First-principles data

DFT-PBEsol run on Pb1 S1 Sn1 Te1 (R3m), -1.5% biaxial strain parallel to (0001) finished: energy difference ΔE with respect to the unstrained lattice = 2.978 meV per atom, average in-plane normal stress (+ tensile, − compressive) = -1.141 GPa
MACE-MPA-0 (machine-learned potential) run on Nb1 O10 Ta2 V1 (Pm), uniaxially strained by +2% along [100] finished: energy difference ΔE with respect to the unstrained lattice = 2.388 meV per atom, uniaxial tensile stress (negative in compression) = 2.513 GPa
PET-OMAD-S (machine-learned potential) run on L12 Pt₃Sn (Pm3̄m), -2.25% biaxial strain parallel to (110) finished: energy difference ΔE with respect to the unstrained lattice = 12.89 meV per atom, average in-plane normal stress (+ tensile, − compressive) = -5.326 GPa
DFT-PBEsol run on B-Nb2O5 (C2/c), +0.8% uniaxial strain along [010] finished: energy difference ΔE with respect to the unstrained lattice = 0.348 meV per atom, uniaxial tensile stress (negative in compression) = 1.170 GPa
DFT-r2SCAN run on ThO₂ (thorium dioxide) (Fm3̄m), biaxially strained by +2% in the (001) plane, cell otherwise fixed finished: energy difference ΔE with respect to the unstrained lattice = 17.08 meV per atom, average in-plane normal stress (+ tensile, − compressive) = 8.970 GPa
SevenNet-l3i5 (machine-learned potential) run on Co1 Ni1 Si4 (C2/m), +2% biaxial strain parallel to (001) finished: energy difference ΔE with respect to the unstrained lattice = 4.681 meV per atom, average in-plane normal stress (+ tensile, − compressive) = 2.908 GPa
DFT-PBEsol run on ordered AlP₀.₄As₀.₆ (I4̄m2), uniaxially strained by +1% along [100] finished: energy difference ΔE with respect to the unstrained lattice = 0.729 meV per atom, uniaxial tensile stress (negative in compression) = 1.097 GPa
SevenNet-l3i5 (machine-learned potential) run on Ti2Pd3 (Cmcm), +3.6% shear strain between [010] and [001] finished: energy difference ΔE with respect to the unstrained lattice = -0.095 meV per atom, shear stress τ = -0.062 GPa
PET-OMat-S+D3(BJ) (machine-learned potential) run on ordered InSe₀.₅S₀.₅ (R3m), uniaxially strained by +1.5% along [0001] finished: energy difference ΔE with respect to the unstrained lattice = 0.524 meV per atom, uniaxial tensile stress (negative in compression) = 0.364 GPa
r2SCAN+rVV10 run on SiC (silicon carbide) (P6̄m2), biaxially strained by +3.6% in the (0001) plane, cell otherwise fixed finished: energy difference ΔE with respect to the unstrained lattice = 73.62 meV per atom, average in-plane normal stress (+ tensile, − compressive) = 21.49 GPa
MACE-MPA-0 (machine-learned potential) run on MnSe2 (Pa-3), +1% biaxial strain in the (001) plane (remark: not the ground state) finished: energy difference ΔE with respect to the unstrained lattice = 1.491 meV per atom, average in-plane normal stress (+ tensile, − compressive) = 1.233 GPa
MACE-MPA-0 (machine-learned potential) run on cubic perovskite BaNbO3 (Pm-3m), -2% biaxial strain in the (001) plane finished: energy difference ΔE with respect to the unstrained lattice = 12.13 meV per atom, average in-plane normal stress (+ tensile, − compressive) = -7.141 GPa
PBE+D3(BJ) run on ordered In₀.₂₅Ga₀.₇₅Se (P3m1), +2% biaxial strain parallel to (0001) finished: energy difference ΔE with respect to the unstrained lattice = 5.926 meV per atom, average in-plane normal stress (+ tensile, − compressive) = 1.852 GPa
DFT-PBE run on orthorhombic lanthanum dititanate (Cmc2₁), +1.5% [001]/[100] shear strain finished: energy difference ΔE with respect to the unstrained lattice = 0.900 meV per atom, shear stress τ = 1.535 GPa
PET-OMAD-S (machine-learned potential) run on Cd1 O6 Zn5 (Cm), uniaxially strained by -2% along [100] finished: energy difference ΔE with respect to the unstrained lattice = 1.547 meV per atom, uniaxial tensile stress (negative in compression) = -1.935 GPa
DFT-r2SCAN run on Co3 Ir1 Si4 (R3), +1.5% [0001]/[11̄00] shear strain finished: energy difference ΔE with respect to the unstrained lattice = 0.831 meV per atom, shear stress τ = 1.600 GPa
DFT-PBE run on C1 Ge2 Si2 Sn1 (Cm), +2.4% biaxial strain parallel to (001) finished: energy difference ΔE with respect to the unstrained lattice = 10.08 meV per atom, average in-plane normal stress (+ tensile, − compressive) = 3.491 GPa
PET-OMAD-S (machine-learned potential) run on RbKH4N2 (Pm), -1.5% uniaxial strain along [100] finished: energy difference ΔE with respect to the unstrained lattice = 0.234 meV per atom, uniaxial tensile stress (negative in compression) = -0.376 GPa
r2SCAN+D3(BJ) run on Al1 Ga1 In4 P6 (Cm), +2.25% [001]/[010] shear strain finished: energy difference ΔE with respect to the unstrained lattice = 0.980 meV per atom, shear stress τ = 0.593 GPa
MACE-MPA-0 (machine-learned potential) run on Co5 Fe1 (Cm), +5.4% [001]/[010] shear strain finished: energy difference ΔE with respect to the unstrained lattice = 6.273 meV per atom, shear stress τ = 3.391 GPa
PET-OMat-S (machine-learned potential) run on ordered TiSi₀.₅Ge₀.₅ (Pmmm), +3.38% [001]/[010] shear strain finished: energy difference ΔE with respect to the unstrained lattice = -0.149 meV per atom, shear stress τ = -0.140 GPa
PET-MAD-S 1.6 (machine-learned potential) run on ordered Zr₀.₅Ti₀.₅O₂ (Pmmm), uniaxially strained by +1% along [001] finished: energy difference ΔE with respect to the unstrained lattice = 1.348 meV per atom, uniaxial tensile stress (negative in compression) = 3.694 GPa
DFT (LDA) run on LiZnPS₄ (lithium zinc thiophosphate) (I4̄), -4.5% biaxial strain parallel to (001) finished: energy difference ΔE with respect to the unstrained lattice = 8.041 meV per atom, average in-plane normal stress (+ tensile, − compressive) = -1.453 GPa
DFT-r2SCAN run on Ge1 Si1 W1 (P3₂12), uniaxially strained by +1.5% along [0001] finished: energy difference ΔE with respect to the unstrained lattice = 3.014 meV per atom, uniaxial tensile stress (negative in compression) = 4.441 GPa
PBE+D3(BJ) run on ordered MoS₀.₅SeTe₀.₅ (P3m1), uniaxially strained by -0.75% along [0001] finished: energy difference ΔE with respect to the unstrained lattice = 0.344 meV per atom, uniaxial tensile stress (negative in compression) = -0.534 GPa
PET-MAD-S 1.6 (machine-learned potential) run on Ta2VC3 (Immm), +1.2% biaxial strain in the (100) plane finished: energy difference ΔE with respect to the unstrained lattice = 4.687 meV per atom, average in-plane normal stress (+ tensile, − compressive) = 5.884 GPa
DFT (LDA) run on In2PAs (P-4m2), +2% biaxial strain in the (100) plane, other dimensions held finished: energy difference ΔE with respect to the unstrained lattice = 9.136 meV per atom, average in-plane normal stress (+ tensile, − compressive) = 2.758 GPa
MACE-MPA-0 (machine-learned potential) run on Fe (iron) (Fm3̄m), +4.5% biaxial strain parallel to (110) finished: energy difference ΔE with respect to the unstrained lattice = 6.296 meV per atom, average in-plane normal stress (+ tensile, − compressive) = 1.253 GPa
PET-MAD-S 1.6 (machine-learned potential) run on Ag1 In1 Sn1 (Cm), biaxially strained by +2% in the (010) plane, cell otherwise fixed (remark: doubtful) finished: energy difference ΔE with respect to the unstrained lattice = 6.004 meV per atom, average in-plane normal stress (+ tensile, − compressive) = 1.998 GPa
DFT-PBEsol run on Hf2CN (R-3m), +1% biaxial strain in the (0001) plane (remark: doubtful) finished: energy difference ΔE with respect to the unstrained lattice = 4.097 meV per atom
DFT-PBEsol run on SrHfO₃ (strontium hafnate) (P4/mbm), uniaxially strained by -0.75% along [110] finished: energy difference ΔE with respect to the unstrained lattice = 0.753 meV per atom, uniaxial tensile stress (negative in compression) = -2.159 GPa
SevenNet-l3i5 (machine-learned potential) run on EuGaAl3 (I-4m2), +1% biaxial strain in the (001) plane finished: energy difference ΔE with respect to the unstrained lattice = 0.898 meV per atom, average in-plane normal stress (+ tensile, − compressive) = 0.659 GPa